First-principles data

Task: estimate the TASK result for C_O with added H near the a-SiO₂/a-InGaZnO₄ interface (in the amorphous InGaZnO₄, 6.7 Å away from interface 2) (remark: one site in one model; a metastable level in HSE06; the glass itself may hold the carrier; the passivant doesn't stay bonded at the defect; includes a wider rearrangement of the stack; an unsure charge correction; the same calculation in HSE06 missed its lab check).
Answer: (+5/+4) charge transition level above the a-InGaZnO₄ VBM 1.80 eV

Task: estimate the r2SCAN result for an O vacancy with added 2 Cl near the interface of amorphous Al2O3 on amorphous InGaZnO4 (0.6 Å into the amorphous Al2O3 from interface 1) (remark: one site in one model; one charge is only metastable; the glass itself may hold the carrier; its depth differs with its charge; the same calculation in HSE06 missed its lab check).
Answer: (+2/+1) charge transition level above the a-InGaZnO₄ VBM 0.20 eV and (+2/0) charge transition level above the a-InGaZnO₄ VBM 0.01 eV